{"compound": "a-Al2O3 with an OH site density of 7.2 sites/nm²", "system": "reaction InMe3 → InC2H6* + CH3* (InMe3 = trimethylindium), at a gas pressure of 10 Pa, in a 1.11 nm² simulation cell", "method": "transition-state theory on r2SCAN+rVV10", "remark": "this method missed its lab check on sticking probabilities; includes a surface proton's move; one patch of a glass that a learned potential made; the product can fall back, so it assumes a further step that takes 1 s; the slab has a lower form", "log₁₀ of the net reaction rate per surface site (s⁻¹) at 150 °C, side reactions ignored": 0.3, "log₁₀ of the net reaction rate per surface site (s⁻¹) at 250 °C, side reactions ignored": -2.1, "log₁₀ of the net reaction rate per surface site (s⁻¹) at 350 °C, side reactions ignored": -4.2, "log₁₀ of the net reaction rate per surface site (s⁻¹) at 450 °C, side reactions ignored": -5.8}
{"compound": "cubic boron arsenide", "system": "P_{i} center", "method": "r2SCAN with HSE06 band edges", "remark": "a lower state may be missing; not converged with the cell's size; a charge may not be stable", "(0/1-) CTL above the VBM [eV]": 0.86, "(0/1-) CTL below the CBM [eV]": 0.96}